Calculated properties

Compound	Space group	Functional	Result
monoclinic PtSeO3	P2_1/m	r²SCAN+rVV10	B/G 1.95; compressional wave velocity 2.84 km/s; shear-wave speed c_s 1.57 km/s; average sound velocity 1.75 km/s; Debye temperature T_D 213 K; minimum lattice thermal conductivity κ_min 0.56 W/(m·K)
monoclinic Nb2NiRh2	C2/m	r²SCAN	volume 14.8 Å³ per atom
sillenite Bi12SiO20	-	r²SCAN	electron occupation of the 6s subshell per bismuth atom 1.7; bismuth 6s band centre (filled states only, valence band top at zero) -8.17 eV; electron occupation of the 6p subshell per bismuth atom 1.4; bismuth 6p band centre (filled states only, valence band top at zero) -3.42 eV; electron occupation of the 3p subshell per silicon atom 0.9; silicon 3p band centre (filled states only, valence band top at zero) -3.78 eV
rhombohedral KRhTe2	R-3m	r²SCAN+rVV10	effective mass of conduction electrons within the a–b plane 0.24 m0; electron effective mass along the c axis 0.43 m0